Computed values

compound & case & functional & result \\
\hline
[Ge(C2H4NO2)2(OH)4]2− in water & octahedral, singlet, ligand bound by 2 amine N; ligand, in any protonation state: glycinate & ωB97M-V/SMD//B3LYP-D4 with no outer waters & IAO charge on Ge 1.62 e; mean intrinsic atomic orbital charge per glycinate ligand -0.69 e; average OH ligand charge (IAO) -0.56 e; partial charge on the most positive H atom from intrinsic atomic orbital analysis 0.382 e \\
monoanion [Ge(C3H2O4)2(OH)(H2O)]⁻ in water solution & octahedral, singlet, ligand bound by 4 carboxyl O; ligand, in any protonation state: malonate & ωB97M-V/SMD//B3LYP-D4 with no outer waters & IAO charge on Ge 1.70 e; mean intrinsic atomic orbital charge per malonate ligand -1.22 e; hydroxo ligand charge q(OH) from IAO population analysis -0.49 e; intrinsic atomic orbital (IAO) charge of the aqua ligand 0.24 e; partial charge on the most positive H atom from intrinsic atomic orbital analysis 0.450 e \\